DFT results

When an In atom (bonded to 5 O; to 6 O without the defect; 2.41 Å from the defect) at an O vacancy (charge 0; the missing O was bonded to 1 In and 2 Ga; nearest metals Ga at 1.5 Å, Ga at 1.7 Å, In at 2.4 Å, In at 3.2 Å and Ga at 3.6 Å) in amorphous InGaZnO4 cooled from the melt at 3 K/ps is calculated with r2SCAN (remark: such values missed their lab check, which had only other elements; a learned potential made the glass), the ¹¹⁵In quadrupolar coupling constant C_Q is 367 MHz and the quadrupolar asymmetry is 0.44.